PBEsol predicts that Al5Ir in P4/mmm has a density of states within about 0.4 eV of the Fermi energy of 0.346 states/eV per atom.
PBEsol+SOC gives CoNi in P4/mmm (periodic 3/3 multilayer) a total magnetic moment per atom of 1.09 μB/atom. When Co0.5Ni0.5 (alloy, fcc, Fm-3m) is measured, the saturation moment per atom is 1.173 μB (298 K).
LDA predicts that AuLi2Sb in F-43m has a density of states within about 0.4 eV of the Fermi energy of 0.103 states/eV per atom.
BEEF-vdW gives Al2NbTi in P4/mmm (periodic 1/1 multilayer) a mean atomic volume of 16.5 Å³ per atom.
r2SCAN gives AgAuBi2CuIn in Pmm2 (periodic 1/1 multilayer) a reflectance at 589 nm of 71.00 %, a refractive index at 589 nm of 1.985, an absorption index k at 589 nm of 4.298, a refractive index at 193 nm of 0.854 and an absorption index k at 193 nm of 1.842.
r²SCAN-L gives Ga4AsPSb2 in R-3m (2 + 2 superlattice) a density of states within about 0.4 eV of the Fermi energy of 0.444 states/eV per atom.
WC predicts that MoWB in P4/nbm (2 + 2 superlattice) has a density of states within about 0.4 eV of the Fermi energy of 0.596 states/eV per atom.
RPA@r²SCAN predicts that V2GaC in P63/mmc has an E_form of -0.56 eV/atom.
rev-vdW-DF2 predicts that Al2BrClSSe in Pm (periodic 1/1 multilayer) has a B_0 of 26 GPa.
PET-OMat-S (machine-learned potential) gives Mn3RhTi2Zr2 in P4mm (periodic 2/2 multilayer) (remark: doubtful: it relaxed to a cell whose proportions differ from the given one's by over 8%) a mean atomic volume of 15.2 Å³ per atom.
TM gives Hf2B in R-3m (remark: doubtful: it includes the strain energy of another functional's geometry) an E_form of -0.54 eV/atom.
RPA@r²SCAN gives AuSn2 in Fm-3m (remark: doubtful: it includes the strain energy of another functional's geometry) an E_form of -0.04 eV/atom. Experiment gives AuSn2 (Pbca) a formation enthalpy of -10.14 kcal/mol (298.15 K).
MGGAC gives ZrIr2Si in Cmcm a density of states within about 0.4 eV of the Fermi energy of 0.540 states/eV per atom.
r2SCAN predicts that Al2As2InN in P3m1 has a reflectance at 589 nm of 26.30 %, a refractive index at 589 nm of 3.075, an absorption index k at 589 nm of 0.290, a refractive index at 193 nm of 1.766 and an absorption index k at 193 nm of 2.247.
BEEF-vdW predicts that Ca4Co3Ni in Pmm2 has a density of states within about 0.4 eV of the Fermi energy of 0.956 states/eV per atom, a spin polarization around the Fermi energy of -45.69 % and a maximum atom-resolved spin moment of 1.033 μB.
r2SCAN gives ordered Cd0.5Hg0.5Se in R-3m a mean atomic volume of 23.4 Å³ per atom.
PBEsol+DMFT predicts that CoNiSn in Cmcm has a calculated electronic band gap of 0.00 eV.
EAM (force field) gives Au2Ta3W3 in R-3 (periodic 2/2 multilayer) an arithmetic mean of the Voigt and Reuss shear moduli of 84.91 GPa, an E_VRH of 228.4 GPa, a Poisson's ratio (Voigt–Reuss–Hill average) of 0.345, a polycrystalline longitudinal sound velocity of 4.556 km/s, a S-wave velocity of the polycrystalline material of 2.216 km/s and a Debye temperature from elastic constants of 283.6 K.
r²SCAN+D3(BJ) predicts that MoNbS4 in R-3m (periodic 2/2 multilayer) has an E_form of -0.99 eV/atom.
r2SCAN gives C3Mg2 in C2/m a lowest photon energy hν with α ≥ 10 μm⁻¹ of 3.067 eV, a reflectance at 589 nm of 25.45 %, a refractive index at 589 nm of 3.036, an absorption index k at 589 nm of 0.000, a refractive index at 193 nm of 1.410 and an absorption index k at 193 nm of 1.115.
r2SCAN predicts that Cr2Te4Ti in C2/m has a total magnetic moment per atom of 1.14 μB/atom.
AM05 predicts that SiTi2 in P4/nmm has a density of states within about 0.4 eV of the Fermi energy of 0.888 states/eV per atom.
MS2 gives Cu2SbSn in P-6m2 (remark: doubtful: it includes the strain energy of another functional's geometry) an E_form of -0.06 eV/atom.
rMS-RPBEl predicts that ZrTaC2 in P-3m1 (3 + 3 superlattice) has a density of states within about 0.4 eV of the Fermi energy of 0.247 states/eV per atom.